crystal; space group; theory; absorption of a small sphere in water (400 to 700 nm) [μm²/μm³]; absorption of a small sphere in water (700 to 1350 nm) [μm²/μm³]
Ca2CuZn4Si3; P-4m2; r²SCAN; 11; 8.5